SevenNet-0 (machine-learned potential) predicts that Cd2AlGaAs2S2 (#6) has an excess enthalpy over a mechanical mixture of R3m CdGaAsS and R3m CdAlAsS of -2.594 meV per atom.